First-principles data

| Compound | Symmetry | System | Theory | ΔV/V0 [%] |
|---|---|---|---|---|
| rhombohedral Sc₂MgO₄ | R3m | under 2.5 GPa | PBEsol | -1.635 |
| hexagonal K₃Sb | P6₃/mmc | under 4 GPa | r2SCAN | -18.04 |
| CuSn2ZnO4 | P4mm | at 2 GPa | r²SCAN+D3(BJ) | -3.943 |
| TiReSe4 | P-6m2 | at 2 GPa | PBE+D3(BJ) | -3.751 |
| tetragonal TaVO₅ | I4mm | under 2 GPa | PBEsol | -1.393 |
| hexagonal NbReS₄ | P-6m2 | under 2 GPa | rev-vdW-DF2 | -3.638 |
| Ta4CN3 | R-3m | at 7.5 GPa | PBEsol | -2.142 |
| hexagonal Pd₂Ge | P6₃/mmc | under 2.5 GPa | PBEsol | -1.357 |
| rhombohedral ordered Si₃.₅Ge₀.₅C₃ | R3m | under 2 GPa | rev-vdW-DF2 | -4.027 |
| rhombohedral Ge₄Si₃C₃ | R3m | under 3 GPa | PBEsol | -3.167 |
| tetragonal LaInSb | I4₁md | under 1 GPa | PBE | -2.118 |
| trigonal ordered Al₀.₂₅Ga₀.₇₅Sb | P3m1 | under 6 GPa | PBE | -9.890 |
| tetragonal SrHfBi₂Sb₄ | P4/mmm | under 4 GPa | PBEsol | -5.566 |
| trigonal InGaAl₄N₆ | P3m1 | under 2.5 GPa | PBEsol | -1.307 |
| GaAlP2 | P-4m2 | at 4.5 GPa | r2SCAN | -4.477 |
| AgPbAs | P42/mmc | at 1.5 GPa | PBEsol | -3.173 |
| rhombohedral ScAlO₃ | R32 | under 4 GPa | PBEsol | -1.820 |
| rhombohedral MgZnSnGeO₆ | R3 | under 4 GPa | PBEsol | -2.357 |
| HfSSe | P3m1 | at 2 GPa | PBE+D3(BJ) | -4.755 |
| rhombohedral LiNbSe₃ | R-3c | under 2 GPa | r2SCAN | -2.851 |
| SnZnTe2 | R-3m | at 2 GPa | PBEsol | -3.352 |
| LuNbO4 | P-4m2 | at 4 GPa | r2SCAN | -2.035 |
| In2GaAlO6 | R3 | at 7.5 GPa | PBE | -4.235 |
| tetragonal InCuO | P4₃22 | under 3 GPa | r2SCAN | -4.918 |
| tetragonal Sr₂ZrNbO₆ | P4/mmm | under 12 GPa | PBEsol | -5.841 |
| trigonal PtNiAl₃ | P3m1 | under 12 GPa | r2SCAN | -6.502 |
| tetragonal BaZrAu₄Al₄ | P4mm | under 8 GPa | PBE | -7.484 |
| HfZr4O10 | R-3m | at 10 GPa | r2SCAN | -3.510 |
| trigonal ZrNb₃Al₂C₂ | P3m1 | under 1.5 GPa | r2SCAN | -0.873 |
| gamma-TiCu | P4/nmm | under 3 GPa | PBEsol | -1.955 |
| tetragonal CsNaPdI₂Br₄ | I-4m2 | under 3 GPa | r2SCAN | -12.05 |
| tetragonal CrReS₆ | P4/m | under 5 GPa | PBEsol | -3.699 |